Simulation summary

According to r2SCAN+rVV10, Sc2GaTe (P63/mmc) has a calculated bandgap energy of 0.00 eV.
At the r2SCAN+rVV10 level, a neutral missing Ag atom in Ag2GeTeS2 (Imm2) shows a total magnetic moment change ΔM upon vacancy formation of 0.00 μ_B.
At the vdW-DF-cx level, Hf8Te7Se32S (C2/m) shows a ΔHf of -0.63 eV/atom.
At the r2SCAN level, Ga4Ir2Ac (Pnma) shows a net spin moment of 0.00 μ_B/atom.
According to r2SCAN+rVV10, CaPrCrO4 (Cmc21) (remark: or more) has a highest hole effective mass in any crystal direction of 50 m_0.
According to RPBE, the (010) face of CoFe5 (Cmmm) has a RPBE E_ads(N2, molecular) of -0.37 eV.
According to r2SCAN+rVV10, TiPb3O5 (P21) has a net spin moment of 0.00 μ_B/atom.
According to r2SCAN, CuCd2GaTe4 (I-42m) (temperature: 300, carriers: holes, doping: 19) has an AMSET hole mobility along the second-best axis at 300 K of 78 cm²/Vs, a polar optical phonon (POP) fraction of intrinsic hole scattering at 300 K of 94 %, a 1/τ_POP (holes, pure crystal, 300 K) of 36.8 per ps, a μh (p = 10¹⁹ cm⁻³, 300 K, AMSET) of 100 cm²/Vs, a σ (p = 10¹⁹ cm⁻³, 300 K, AMSET) of 160 S/cm and a p-type PF_max (AMSET, best axis, 300 K) of 27.4 μW/(cm K²).